Simulation summary

Formula  Space group  Case  Theory  Remark  Result
decomposition of adsorbed CC(CF₃)O to adsorbed CF₃CO and adsorbed atomic carbon on the Ir(111) surface  -  -  r2SCAN+rVV10//rev-vdW-DF2  not checked against measurements  reaction energy E_rxn, non-interacting separate adsorbates -0.22 eV
the gas-phase dissociation Nb(SiH3)Cl4⁻ → NbCl4⁻ + SiH3  -  -  ωB97M-V//ωB97X-D3(BJ)  not checked against measurements  ΔE of dissociation at 0 K 1.62 eV
the gas-phase dissociative electron attachment e⁻ + ZrOF2 → ZrF2 + O⁻  -  -  PBE0-D3(BJ)//ωB97X-D3(BJ)  not checked against measurements; a ground state's spin is unsure  thermochemical threshold Eth(0 K) 5.92 eV
magnesium on the boron site in freestanding monolayer h-BN  -  -  hybrid DFT (HSE06)  such values missed their lab check  (0/-1) thermodynamic transition level above the valence band edge 1.92 eV; ε(0/-1) vs. vacuum -4.65 eV
clean W(110) surface versus an a-SiO₂ surface with 4.1 OH groups per nm²  -  initial uptake of tetrakis(dimethylamido)zirconium after the inhibitor (dimethylamino)trimethylsilane (100 Pa; a full layer wherever it stays), under 10 Pa of precursor  transition-state theory on rev-vdW-DF2//r2SCAN+rVV10 (no better than guessing on published processes)  this method missed its lab check on sticking probabilities; first steps on ideal surfaces, not a film's selectivity; one patch of a glass that a learned potential made; the slab has a lower form; this approach missed its lab check on selectivity; uptake on SiO2 may be too high; uptake on W(110) may be too high  log10(R_W(110)/R_SiO₂) for uptake at 150 °C 8.4; log10(R_W(110)/R_SiO₂) for uptake at 250 °C 6.6
gas-phase dissociation InMe(NH2)2⁺ → In(NH2)2⁺ + CH3  -  -  ωB97M-V//ωB97X-D3(BJ)  not checked against measurements; a structure keeps a stray imaginary mode  ΔE of dissociation at 0 K 1.24 eV
rutile TiO₂ supercell (16 formula units) containing 1 oxygen vacancy and 2 Al substituting for Ti  -  coherent epitaxial (101) film on MoO₂, most stable of the arrangements tested, P1 structure, in the ideal rutile frame  DFT (LDA)  the same calculation in PBEsol on the r2SCAN+rVV10 structure missed its lab check; the rutile cell can't hold a distortion that may lower it; for one orientation of the dopants  high-frequency dielectric constant along a 5.66; high-frequency relative permittivity ε∞ in the b direction 5.90; high-frequency dielectric constant along c 7.40
electron-induced loss of a singly charged chlorine cation from gas-phase RhCl₂ leaving neutral RhCl and 2 free electrons  -  -  r2SCAN-D4//ωB97X-D3(BJ)  not checked against measurements  thermochemical threshold Eth(0 K) 16.50 eV
nickel monosilicide  No. 62  Pd_Ni  r2SCAN + defect scattering theory  not checked against measurements  direction-averaged residual resistivity per atomic percent in the dilute limit 1.00 μΩ cm per at.%; a-axis residual resistivity per atomic percent in the dilute limit 0.887 μΩ cm per at.%; residual resistivity increase per at.% of defects along [010], dilute limit 0.920 μΩ cm per at.%; dilute-limit defect resistivity per at.% for current along c 1.20 μΩ cm per at.%
amorphous Al₂O₃ surface with an OH density of 7.2 nm⁻²  -  bis(ethylcyclopentadienyl)ruthenium adsorbed, A = 1.11 nm² per cell  transition-state theory on optB88-vdW//r2SCAN+rVV10  not checked against measurements; includes a surface proton's move; one patch of a glass that a learned potential made; the slab has a lower form  Arrhenius E_des for intact molecular desorption at 250 °C 1.23 eV; log10 of the rate coefficient for molecular desorption in s⁻¹ at 150 °C 3.2; log10 of the rate coefficient for molecular desorption in s⁻¹ at 250 °C 6.0; log10 of the rate coefficient for molecular desorption in s⁻¹ at 350 °C 7.9; log10 of the rate coefficient for molecular desorption in s⁻¹ at 450 °C 9.2
amorphous indium gallium zinc oxide with an atomic ratio of In:Ga:Zn = 1:1:2  -  O atom (neighbours Ga at 1.82 Å (which has 3 O), Zn at 1.87 Å (4 O), Zn at 1.95 Å (4 O); 3.23 Å from the defect) at an O vacancy holding one H (charge 0; as H on metal; the missing O was bonded to 1 Ga and 3 Zn; nearest metals Zn at 1.8 Å, Ga at 1.8 Å, Zn at 2.9 Å, Zn at 3.4 Å and Zn at 3.4 Å)  LAK on r2SCAN geometries  a learned potential made the glass; this form is never the stable one in HSE06  s-projected atomic spin population (PAW sphere) 0.006 electrons; p-projected spin density integrated over the atomic PAW sphere 0.091 electrons
Σ13 (431)[-111] symmetric tilt grain boundary in diamond-cubic Ge  -  -  DFT-PBEsol  not checked against measurements  grain boundary energy 0.431 J/m2